* CrV3Se6 (space group P-1): DFT (r2SCAN) ⟨q_Bader⟩(Cr) 1.23 e, ⟨q_Bader⟩(V) 1.39 e, ⟨q_Bader⟩(Se) -0.90 e